First-principles data

hexagonal gallium mononitride (space group #186), point defect Mn$_{\mathrm{Ga}}$, +4.5% biaxial strain in the (0001) plane, 1/18 doping by DFT (PBE) → substitution energy 1.41 eV
MoPt2Si3 (space group Pmc21), Au substituting for Pt (5-fold site), 1 in 8 by PET-MAD-S 1.6 (machine-learned potential) → substitution energy 1.63 eV
tetragonal ordered AlAs$_{0.5}$Sb$_{0.5}$ (space group #115), point defect Se$_{\mathrm{Sb}}$, 1 out of 8 by DFT (PBEsol) → substitution energy -0.35 eV
rhombohedral InAlAsBi (space group #160), point defect Ge$_{\mathrm{As}}$, 1 out of 7 by r2SCAN+SOC (remark: doubtful: it includes the strain energy of another functional's geometry) → substitution energy 1.06 eV
sinoite (disilicon dinitride oxide), point defect Sb$_{\mathrm{Si}}$, 1 out of 12 by DFT (PBEsol) → substitution energy 6.21 eV
In2GaAlN4 (space group P21), Fe substituting for Ga, 1 in 4 by DFT (PBE) (remark: doubtful: it includes the strain energy of another functional's geometry) → substitution energy 1.58 eV
trigonal In$_4$Al$_2$PSb$_5$ (space group #156), point defect Te$_{\mathrm{Sb}}$ (site 1 of 5), 1 out of 15 by MACE-MPA-0+D3(BJ) (machine-learned potential) → substitution energy -0.33 eV
cubic TaRu$_3$ (space group #221), point defect Fe$_{\mathrm{Ru}}$, 1 out of 24 by SevenNet-0 (machine-learned potential) → substitution energy 0.31 eV
hexagonal NbMoN$_2$ (space group #194), point defect Bi$_{\mathrm{Nb}}$, 1 out of 8 by DFT (PBE) (remark: doubtful) → substitution energy 5.75 eV
trigonal ZrOsP (space group #157), point defect S$_{\mathrm{P}}$ (next to 6 Os and 3 Zr), 1 out of 9 by LAK (remark: doubtful: it includes the strain energy of another functional's geometry) → substitution energy 1.37 eV
hexagonal molybdenum mononitride (space group #194), point defect Nb$_{\mathrm{Mo}}$ (site 1 of 2), -0.8% biaxial strain in the (0001) plane, 1/16 doping by DFT (PBEsol) → substitution energy -1.56 eV
rhombohedral Au$_5$Sb (space group #155), point defect Si$_{\mathrm{Sb}}$, 1 out of 4 by DFT (PBEsol) (remark: doubtful) → substitution energy 0.05 eV
Zr2TiSe6 (space group C2/m), La substituting for Zr, 1 in 6 by SevenNet-0 (machine-learned potential) (remark: doubtful: it includes the strain energy of another functional's geometry) → substitution energy -0.12 eV
m-hafnium dioxide, point defect P$_{\mathrm{O}}$ (3-fold site), 1 out of 16 by SevenNet-l3i5 (machine-learned potential) → substitution energy 7.40 eV
TaW3Se4Te4 (space group P3m1), Br substituting for Te (site 2 of 4), 1 in 12 by r2SCAN+rVV10 → substitution energy 0.61 eV
trigonal ordered CdCl$_{1.5}$Br$_{0.5}$ (space group #156), point defect Se$_{\mathrm{Br}}$, 1 out of 4 by PBEsol+D3(BJ) (remark: doubtful: it includes the strain energy of another functional's geometry) → substitution energy 2.83 eV
MgZn3S3Te (space group P3m1), Sb substituting for Te, 1 in 4 by DFT-LDA (remark: doubtful: it includes the strain energy of another functional's geometry) → substitution energy 1.04 eV
monoclinic ordered Ge$_{1.5}$Si$_{1.5}$N$_4$ (space group #6), point defect Bi$_{\mathrm{Ge}}$ (site 3 of 3), 1 out of 6 by DFT (r2SCAN) (remark: doubtful: it includes the strain energy of another functional's geometry) → substitution energy 5.91 eV
rhombohedral ordered Si$_{0.5}$Ge$_{0.25}$Sn$_{0.25}$ (space group #160), point defect B$_{\mathrm{Si}}$ (next to 1 Ge and 3 Sn), 1 out of 14 by DFT (PBEsol) (remark: doubtful: it includes the strain energy of another functional's geometry) → substitution energy 0.64 eV
PtNiAl2 (space group I4/mmm), Ga substituting for Pt, 1 in 8 by DFT (PBEsol) → substitution energy 2.39 eV
trigonal SnGeSi (space group #164), point defect P$_{\mathrm{Si}}$, 1 out of 8 by DFT (PBEsol) → substitution energy 0.33 eV
In5GaPAs5 (space group P3m1), S substituting for As (site 2 of 5), 1 in 15 by DFT (PBEsol) → substitution energy -0.33 eV
WMo3N4 (space group Cm), V substituting for W (site 1 of 2), 1 in 4 by PET-OMAD-S (machine-learned potential) (remark: doubtful) → substitution energy -1.71 eV
hexagonal Zr$_3$Ti$_2$Si$_3$ (space group #193), point defect W$_{\mathrm{Zr}}$, 1 out of 12 by DFT (PBE) → substitution energy 1.49 eV